Computed values

Al2Ga3N3As2 in C2 was studied in WC (remark: doubtful: it includes the strain energy of another functional's geometry), where its formation energy referenced to the C2 phases of Al5N3As2 and Ga5N3As2 equals -38.94 meV/atom.